Within DFT-r2SCAN, MnAl2 (C2/c) is found to have a bulk modulus of 96 GPa.
Within DFT-r2SCAN, LaPt₂Al₂ (I4/mmm, no. 139) is found to have a states at the Fermi level of 0.62 per eV per atom.
Bi₃B₇O₁₂ (P1̄, no. 2) was studied in r2SCAN + SOC, where its valence spin splitting equals 0.00 meV, its valence spin splitting coefficient α equals 0.00 eV Å, its conduction spin splitting equals 0.00 meV and its conduction spin splitting coefficient α equals 0.00 eV Å.
Na₂CeYTe₄ (P2/m, no. 10) was studied in r2SCAN+rVV10, where its volume equals 32.3 Å³/atom.